Compound	Symmetry	System	Functional	Remark	Result
TiSnS₄	C2/m	-	PBE+D3(BJ)	-	formation enthalpy -0.89 eV/atom
ordered GaTe₀.₂₅Se₀.₇₅	P3m1	S_{Se} center (site 2 of 3), 1 out of 12	LDA	doubtful: it includes the strain energy of another functional's geometry	substitutional energy -0.28 eV
WVSe₂S₂	-	ultrathin sheet	GGA-PBEsol	-	enthalpy of mixing from the two-dimensional end members WVS₄ and WVSe₄ of the same structure type -4.693 meV atom⁻¹
GaInAlN₃	C2/m	(1 0 0)-oriented surface, thickness t = 15.0 Å	GGA-PBEsol	-	mean distance to the closest neighbouring atom 2.039 Å; film thickness (nucleus to nucleus) 14.47 Å; minimum interatomic distance 1.909 Å
MgY₂C₂	P-6m2	-	GGA-PBEsol	doubtful	DOS near EF (about ±0.2 eV) 0.124 states/eV per atom
ordered GeS₀.₅Se₀.₅	P2₁/m	-	GLLB-SC	doubtful	orientationally averaged effective hole mass (harmonic average) 0.648 m_0
PbTi₂SnO₆	P4mm	F_{O} center (1-fold site), x_F = 8.33%	GGA-PBEsol	-	computed largest spacing between adjacent energy levels near the Fermi level 1.154 eV; computed energy of the lowest unoccupied state relative to the highest occupied state 0.000 eV
cubic Ca₂Si	-	(1 1 1)-oriented surface, thickness t = 8.3 Å	GGA-PBEsol	-	EA 2.08 eV
CuAu-ordered GaP₀.₅As₀.₅	P-4m2	-	GGA-PBE	-	unit-cell parameter a 3.975 Å; unit cell dimension c 5.628 Å; crystal density 4.581 g/cm3; mean distance to the closest neighbouring atom 2.421 Å; mean interatomic distance between gallium and its 4 nearest neighbouring atoms 2.436 Å
CuAl5	P-3m1	neutral Cu vacancy, 48-atom cell, Al-rich	GGA-PBEsol	-	E_f 0.60 eV
ordered Sn₀.₅Ge₀.₅	Pmma	In_{Sn} center, x_In = 25%	LDA	-	DOS near EF (about ±0.4 eV) 0.161 states/eV per atom
zinc-blende AlP	F-43m	neutral Al_{P} center, 54-site supercell, μ_P at the P-rich limit	r²SCAN	doubtful: it includes the strain energy of another functional's geometry	E_f 6.09 eV
Sn2CGe	P3m1	(11-20) surface, 3.9 Å film	GGA-PBE	-	mean distance to the closest neighbouring atom 2.219 Å; film thickness (nucleus to nucleus) 3.311 Å; minimum interatomic distance 2.069 Å
PbSnSTe	R3m	(11-20)-oriented surface, thickness t = 6.6 Å	HSE06@PBE	-	EA 3.91 eV
ordered Pt₂Si₀.₅Ge₀.₅	I4₁/amd	-	GGA-PBEsol	-	formation enthalpy -0.57 eV/atom
Bi3SbS6	Cm	-	r2SCAN+D3(BJ)	doubtful	orientationally averaged effective hole mass (harmonic average) 3.576 m_0